Q: What does r2SCAN give for CaSc2S4 [Pnma, #62]?
A: The vibrational free energy F_vib at T = 50 K is 40 meV/atom, the vibrational free energy F_vib at T = 100 K is 38 meV/atom, the vibrational free energy F_vib at T = 200 K is 25 meV/atom, the vibrational free energy F_vib at T = 298 K is 1 meV/atom, the vibrational free energy F_vib at T = 600 K is -112 meV/atom and the vibrational free energy F_vib at T = 1000 K is -321 meV/atom.

Q: What does r2SCAN+rVV10 give for Ba4SeS3 [P2/m, #10]?
A: The vibrational free energy F_vib at T = 50 K is 23 meV/atom, the vibrational free energy F_vib at T = 100 K is 17 meV/atom, the vibrational free energy F_vib at T = 200 K is -8 meV/atom, the vibrational free energy F_vib at T = 298 K is -45 meV/atom, the vibrational free energy F_vib at T = 600 K is -200 meV/atom and the vibrational free energy F_vib at T = 1000 K is -467 meV/atom.

Q: What does r2SCAN give for Pr3WO6Cl3 [P6_3/m, #176]?
A: The vibrational free energy F_vib at T = 50 K is 55 meV/atom, the vibrational free energy F_vib at T = 100 K is 53 meV/atom, the vibrational free energy F_vib at T = 200 K is 40 meV/atom, the vibrational free energy F_vib at T = 298 K is 19 meV/atom, the vibrational free energy F_vib at T = 600 K is -83 meV/atom and the vibrational free energy F_vib at T = 1000 K is -275 meV/atom.

Q: What does r2SCAN give for chalcomenite (CuSeO3·2H2O)?
A: The vibrational free energy F_vib at T = 50 K is 157 meV/atom, the vibrational free energy F_vib at T = 100 K is 155 meV/atom, the vibrational free energy F_vib at T = 200 K is 147 meV/atom, the vibrational free energy F_vib at T = 298 K is 134 meV/atom, the vibrational free energy F_vib at T = 600 K is 66 meV/atom and the vibrational free energy F_vib at T = 1000 K is -70 meV/atom.

Task: estimate the r2SCAN result for Ca2NCl [R-3m, #166].
Answer: vibrational free energy F_vib at T = 50 K 44 meV/atom, vibrational free energy F_vib at T = 100 K 43 meV/atom, vibrational free energy F_vib at T = 200 K 30 meV/atom, vibrational free energy F_vib at T = 298 K 9 meV/atom, vibrational free energy F_vib at T = 600 K -99 meV/atom and vibrational free energy F_vib at T = 1000 K -299 meV/atom

Task: estimate the r2SCAN+U result for BaFeF4 [Cmc21].
Answer: vibrational free energy F_vib at T = 50 K 40 meV/atom, vibrational free energy F_vib at T = 100 K 36 meV/atom, vibrational free energy F_vib at T = 200 K 20 meV/atom, vibrational free energy F_vib at T = 298 K -6 meV/atom, vibrational free energy F_vib at T = 600 K -128 meV/atom and vibrational free energy F_vib at T = 1000 K -347 meV/atom

Task: estimate the r2SCAN+U result for Li2CrF6 [P2_1/c, #14].
Answer: vibrational free energy F_vib at T = 50 K 61 meV/atom, vibrational free energy F_vib at T = 100 K 59 meV/atom, vibrational free energy F_vib at T = 200 K 51 meV/atom, vibrational free energy F_vib at T = 298 K 34 meV/atom, vibrational free energy F_vib at T = 600 K -55 meV/atom and vibrational free energy F_vib at T = 1000 K -229 meV/atom

Q: What does r2SCAN give for AlTaO4 [Pnc2, #30]?
A: The vibrational free energy F_vib at T = 50 K is 79 meV/atom, the vibrational free energy F_vib at T = 100 K is 78 meV/atom, the vibrational free energy F_vib at T = 200 K is 72 meV/atom, the vibrational free energy F_vib at T = 298 K is 60 meV/atom, the vibrational free energy F_vib at T = 600 K is -12 meV/atom and the vibrational free energy F_vib at T = 1000 K is -161 meV/atom.